{"compound": "nitrogen dangling bond with two Si back-bond neighbors near the interface between nitrided SiO2 and Si(110)", "system": "Si side of interface 2, d = 0.2 Å", "method": "r2SCAN", "remark": "one site in one model; shallow levels aren't counted; the defect moves or rebonds away from this site", "preferred charge state for a Fermi level at the Si valence-band edge [e]": 1, "stable charge q with the Fermi energy at the bottom of the Si conduction band [e]": 0.00}
{"compound": "an N vacancy near the interface of Si2N2O on Si(001)", "system": "0.7 Å into the amorphous Si2N2O from interface 2, at a site bonded to 3 Si", "method": "TASK", "remark": "one site in one model; shallow levels aren't counted; the defect moves or rebonds away from this site", "preferred charge state for a Fermi level at the Si valence-band edge [e]": 1, "stable charge q with the Fermi energy at the bottom of the Si conduction band [e]": -1}
{"compound": "a regular Si-Si bond with added F near the interface of Si4O5N2 on Si(001)", "system": "1.0 Å into the Si from interface 1", "method": "HSE06", "remark": "one site in one model; shallow levels aren't counted; the defect moves or rebonds away from this site", "preferred charge state for a Fermi level at the Si valence-band edge [e]": 1, "stable charge q with the Fermi energy at the bottom of the Si conduction band [e]": -1}
{"compound": "Si DB backed by three Si atoms near the Si(001)/HfSiO4 interface", "system": "d = 0.6 Å into Si, interface 2: lower Si(001)/HfSiO4", "method": "HSE06", "remark": "one site in one model; shallow levels aren't counted", "preferred charge state for a Fermi level at the Si valence-band edge [e]": 1, "stable charge q with the Fermi energy at the bottom of the Si conduction band [e]": -1}
{"compound": "nitrogen vacancy near the Si3N4/Si(001) interface", "system": "3-coordinated site (all Si) in amorphous Si3N4, 4.3 Å away from interface 2", "method": "HSE06", "remark": "one site in one model; shallow levels aren't counted", "preferred charge state for a Fermi level at the Si valence-band edge [e]": 1, "stable charge q with the Fermi energy at the bottom of the Si conduction band [e]": 0.00}
{"compound": "interstitial H near the HfO2/Si(001) interface", "system": "3.7 Å into the Si from interface 1, the upper (001) face of Si against HfO2, bonded to 2 Si at charge +1, bonded to 1 Si at charge -1", "method": "HSE06", "remark": "one site in one model; shallow levels aren't counted; its depth differs with its charge", "preferred charge state for a Fermi level at the Si valence-band edge [e]": 1, "stable charge q with the Fermi energy at the bottom of the Si conduction band [e]": -1}
{"compound": "interstitial H near the interfaces of the Si(001)/SiO2/Hf0.5Zr0.5O2 stack", "system": "4.8 Å into the amorphous Hf0.5Zr0.5O2 from interface 2, the first interface of SiO2 with Hf0.5Zr0.5O2, bonded to 1 O at charge +1, bonded to 1 Hf + 2 Zr at charge -1", "method": "HISS", "remark": "one site in one model; shallow levels aren't counted", "preferred charge state for a Fermi level at the Si valence-band edge [e]": 1, "stable charge q with the Fermi energy at the bottom of the Si conduction band [e]": -1}